Q: What does HSE06 on r2SCAN geometries give for mode I cleavage on (010) in HfO2 (Pca2_1) (polar orthorhombic structure, axes b < c < a, cut between atomic planes 0.71 Å apart, with O outermost on both sides) (remark: not checked against measurements)?
A: The relaxed work of separation (both faces together, in the 1×1 cell) is 3.83 J/m².